DFT results

Calculations on C on O's site next to interstitial H in bixbyite In2O3 [Ia-3] (charge -1, C1 symmetry) with PBEsol at r2SCAN's lattice yield a H-C bond distance at the defect site of 1.111 Å. Calculations on an interstitial H atom complexed with the Si vacancy in 4H-SiC [P63mc] (4H, q = -3, Cs symmetry) with PBEsol at r2SCAN's lattice (remark: further local modes may be missing) yield a H-C bond distance at the defect site of 1.120 Å. Calculations on an interstitial H atom complexed with C on the S site in molybdenite (MoS2) [P63/mmc] (2H, expt. lattice, q = -1, defect point group C_3v) with RPBE yield a H-C bond distance at the defect site of 1.093 Å. Calculations on C on O's site next to interstitial H in HfO2 [Pca21] (charge -1, at a 4-fold site of O, C1 symmetry) with PBEsol at r2SCAN's lattice yield a H-C bond distance at the defect site of 1.117 Å. Calculations on an interstitial H atom complexed with a substitutional N impurity in cubic diamond (C) (trigonal C_3v center, charge q = 0) with HSE06 at r2SCAN's lattice yield a H-C bond distance at the defect site of 1.036 Å and a N-H bond distance at the defect site of 1.304 Å.